Computed values

## PdGaAl in No. 107, zinc at the gallium position, 1/9 substitution
r2SCAN meta-GGA results
substitution energy: -0.27 eV

## LuFe4B in No. 191, oxygen at the boron position, 1/6 substitution
DFT (PBEsol) results
remark: doubtful
substitution energy: -0.24 eV